DFT results

At the LAK on r2SCAN geometries level, an H atom (of a hydroxyl; nearest O at 0.996 and 1.68 Å; its O has Ga at 2.02 Å (which has 5 O), In at 2.16 Å (5 O), In at 2.27 Å (6 O)) at an O vacancy holding two H (charge +2; as one H on metal and a hydroxyl; the missing O was bonded to 2 In, 1 Ga and 1 Zn; nearest metals Zn at 1.8 Å, Ga at 1.9 Å, In at 2.8 Å, In at 2.8 Å and In at 3.2 Å) in amorphous In-Ga-Zn oxide (In:Ga:Zn = 3:2:1) (remark: such values missed their lab check, which had only other elements; a learned potential made the glass) shows a C_Q (e²qQ/h) of ²H of 0.196 MHz and an asymmetry parameter of the nuclear quadrupole interaction of 0.06.
At the LAK on r2SCAN geometries level, an H atom (neighbours Zn at 1.68 Å (which has 3 O), In at 1.98 Å (5 O); nearest O at 2.80 and 2.84 Å) at an O vacancy holding one H (charge -1; as H on metal; the missing O was bonded to 2 In, 1 Ga and 1 Zn; nearest metals Zn at 1.9 Å, In at 2.3 Å, In at 2.3 Å, Ga at 2.5 Å and In at 3.4 Å) in amorphous In-Ga-Zn-O (In:Ga:Zn = 1:2:1) (remark: such values missed their lab check, which had only other elements; a learned potential made the glass; it may ionize in a larger cell; metals trap two of the electrons, and in HSE06 such forms are almost never as stable as charge +1) shows a C_Q (e²qQ/h) of ²H of 0.049 MHz and an asymmetry parameter of the nuclear quadrupole interaction of 0.64.
According to LAK on r2SCAN geometries, an H atom (neighbours Ga at 1.53 Å (which has 3 O); nearest O at 2.35 and 2.37 Å) at an O vacancy holding two H (charge +2; as one H on metal and a hydroxyl; the missing O was bonded to 2 In and 1 Ga; nearest metals Ga at 1.9 Å, In at 2.3 Å, In at 2.4 Å, In at 3.4 Å and Ga at 3.5 Å) in a-In-Ga-O (cation ratio In:Ga = 1:2) (remark: such values missed their lab check, which had only other elements; a learned potential made the glass; includes a lasting rearrangement of the glass) has a C_Q (e²qQ/h) of ²H of 0.085 MHz and an asymmetry parameter of the nuclear quadrupole interaction of 0.07.
At the r2SCAN meta-GGA level, an H atom (neighbours In at 1.92 Å (which has 5 O), In at 2.07 Å (6 O); nearest O at 2.55 and 2.62 Å) at an O vacancy holding two H (charge +2; as one H on metal and a hydroxyl; the missing O was bonded to 3 In and 1 Ga; nearest metals In at 2.1 Å, Ga at 2.2 Å, In at 2.2 Å, In at 2.5 Å and In at 3.4 Å) in a-In-Ga-O (cation ratio In:Ga = 3:1) (remark: such values missed their lab check, which had only other elements; a learned potential made the glass) shows a C_Q (e²qQ/h) of ²H of 0.031 MHz and an asymmetry parameter of the nuclear quadrupole interaction of 0.70.
According to HSE06 on r2SCAN geometries, an H atom (neighbours Ga at 1.54 Å (which has 3 O); nearest O at 2.38 and 2.45 Å) at interstitial H (charge -1; as H on metal; nearest metals Ga at 1.5 Å, In at 2.5 Å, Ga at 2.8 Å, Ga at 2.9 Å and Ga at 3.2 Å) in a-In-Ga-O (cation ratio In:Ga = 1:5) (remark: such values missed their lab check, which had only other elements; a learned potential made the glass; usually not the lowest form at this charge) has a C_Q (e²qQ/h) of ²H of 0.080 MHz and an asymmetry parameter of the nuclear quadrupole interaction of 0.13.
At the r2SCAN meta-GGA level, an H atom (neighbours Ga at 1.55 Å (which has 3 O); nearest O at 2.55 and 2.60 Å) at an O vacancy holding two H (charge 0; as two H on metals; the missing O was bonded to 2 Ga and 1 Zn; nearest metals Ga at 1.8 Å, Ga at 2.4 Å, Zn at 2.6 Å, Ga at 3.0 Å and Ga at 3.6 Å) in amorphous In-Ga-Zn-O (In:Ga:Zn = 1:4:1) (remark: such values missed their lab check, which had only other elements; a learned potential made the glass; includes a lasting rearrangement of the glass) shows a C_Q (e²qQ/h) of ²H of 0.079 MHz and an asymmetry parameter of the nuclear quadrupole interaction of 0.06.